{"formula": "gas-phase dissociation SnMe(NMe2)2⁺ → Sn(NMe2)2⁺ + CH3", "xc": "ωB97M-V//ωB97X-D3(BJ)", "remark": "not checked against measurements", "dissociation energy at 0 K [eV]": 2.01}
{"formula": "the gas-phase dissociation IrH2F2⁻ → IrH2F⁻ + F", "xc": "ωB97M-V//ωB97X-D3(BJ)", "remark": "not checked against measurements", "dissociation energy at 0 K [eV]": 4.22}
{"formula": "gas-phase fragmentation [InH₂(PH₃)]⁺ → [InH₂]⁺ + PH₃", "xc": "ωB97M-V//ωB97X-D3(BJ)", "remark": "not checked against measurements", "dissociation energy at 0 K [eV]": 1.14}
{"formula": "reaction SF₂Cl⁺(g) → SFCl⁺(g) + F(g)", "xc": "ωB97M-V//ωB97X-D3(BJ)", "remark": "not checked against measurements", "dissociation energy at 0 K [eV]": 3.69}
{"formula": "dissociation of gaseous Nb(SH)₅⁻ into Nb(SH)₄⁻ and SH", "xc": "ωB97M-V//ωB97X-D3(BJ)", "remark": "not checked against measurements; far from the other functionals; a ground state's spin is unsure", "dissociation energy at 0 K [eV]": 3.04}
{"formula": "gas-phase dissociation RhCp(CO)(SMe2)⁻ → Rh(CO)(SMe2)⁻ + Cp", "xc": "ωB97M-V//ωB97X-D3(BJ)", "remark": "not checked against measurements", "dissociation energy at 0 K [eV]": 2.63}
{"formula": "gas-phase dissociation ZrCl2(OEt)⁻ → ZrCl(OEt)⁻ + Cl", "xc": "ωB97M-V//ωB97X-D3(BJ)", "remark": "not checked against measurements", "dissociation energy at 0 K [eV]": 5.25}
{"formula": "dissociation of gaseous NiCl₂(AsH₃)⁻ into NiCl₂⁻ and AsH₃", "xc": "ωB97M-V//ωB97X-D3(BJ)", "remark": "not checked against measurements", "dissociation energy at 0 K [eV]": 0.17}
{"formula": "gas-phase reaction AlH₂Br⁻ → AlHBr + H⁻", "xc": "ωB97M-V//ωB97X-D3(BJ)", "remark": "not checked against measurements", "dissociation energy at 0 K [eV]": 3.42}
{"formula": "gas-phase dissociation SnH3(OMe)⁻ → SnH3 + OCH3⁻", "xc": "ωB97M-V//ωB97X-D3(BJ)", "remark": "not checked against measurements; the ion is at best metastable", "dissociation energy at 0 K [eV]": 1.74}
{"formula": "gas-phase dissociation MoCpH(CO)⁺ → MoCpH⁺ + CO", "xc": "ωB97M-V//ωB97X-D3(BJ)", "remark": "not checked against measurements", "dissociation energy at 0 K [eV]": 1.35}
{"formula": "dissociation of gaseous MgCl(NCO)⁻ into MgCl⁻ and NCO", "xc": "ωB97M-V//ωB97X-D3(BJ)", "remark": "not checked against measurements", "dissociation energy at 0 K [eV]": 4.17}
{"formula": "gas-phase dissociation SnCl4(NMe3)⁺ (in loosely held pieces) → SnCl3(NMe3) + Cl⁺", "xc": "ωB97M-V//ωB97X-D3(BJ)", "remark": "not checked against measurements", "dissociation energy at 0 K [eV]": 8.15}
{"formula": "gas-phase dissociation InH3(py)⁻ → InH2(py) + H⁻", "case": "py: pyridine", "xc": "ωB97M-V//ωB97X-D3(BJ)", "remark": "not checked against measurements", "dissociation energy at 0 K [eV]": 2.99}
{"formula": "the gas-phase dissociation MnCl3⁻ → MnCl2⁻ + Cl", "xc": "ωB97M-V//ωB97X-D3(BJ)", "remark": "not checked against measurements", "dissociation energy at 0 K [eV]": 4.73}
{"formula": "reaction PtBr₂(CO)₂⁺(g) → PtBr(CO)₂⁺(g) + Br(g)", "xc": "ωB97M-V//ωB97X-D3(BJ)", "remark": "not checked against measurements", "dissociation energy at 0 K [eV]": 1.95}
{"formula": "gas-phase dissociation Ru(cod)(CO)3⁻ (rearranged) → Ru(cod)(CO)2⁻ + CO", "case": "cod: 1,5-cyclooctadiene", "xc": "ωB97M-V//ωB97X-D3(BJ)", "remark": "not checked against measurements", "dissociation energy at 0 K [eV]": 0.62}
{"formula": "gas-phase dissociation Sn(acac)⁺ → Sn + acac⁺ (rearranged)", "case": "acac: acetylacetonato", "xc": "ωB97M-V//ωB97X-D3(BJ)", "remark": "not checked against measurements; an atom's spin-orbit lowering may be too small", "dissociation energy at 0 K [eV]": 6.22}
{"formula": "GeH(CO)⁻ formation by gas-phase elimination of atomic H from GeH₂(CO)⁻", "xc": "ωB97M-V//ωB97X-D3(BJ)", "remark": "not checked against measurements", "dissociation energy at 0 K [eV]": 2.06}
{"formula": "the gas-phase dissociation SiH2=NH⁺ → SiH2 + NH⁺", "case": "parent molecule: silanimine", "xc": "ωB97M-V//ωB97X-D3(BJ)", "remark": "not checked against measurements; a ground state's spin is unsure", "dissociation energy at 0 K [eV]": 8.91}
{"formula": "gas-phase dissociation ZnMe(CH2SiMe3)⁺ → Zn(CH2SiMe3)⁺ + CH3", "xc": "ωB97M-V//ωB97X-D3(BJ)", "remark": "not checked against measurements", "dissociation energy at 0 K [eV]": 1.65}
{"formula": "gas-phase dissociation CCl4⁺ (in loosely held pieces) → CCl3 + Cl⁺", "xc": "ωB97M-V//ωB97X-D3(BJ)", "remark": "not checked against measurements", "dissociation energy at 0 K [eV]": 5.17}
{"formula": "the gas-phase dissociation FeCl2(CO)4⁺ → FeCl2(CO)3⁺ + CO", "xc": "ωB97M-V//ωB97X-D3(BJ)", "remark": "not checked against measurements; a ground state's spin is unsure", "dissociation energy at 0 K [eV]": 0.38}
{"formula": "the gas-phase dissociation VF⁻ → V⁻ + F", "xc": "ωB97M-V//ωB97X-D3(BJ)", "remark": "not checked against measurements", "dissociation energy at 0 K [eV]": 6.04}